Computed values

Tl2HfO3 [Cmcm] by r2SCAN+rVV10 -> volume 18 Å³/atom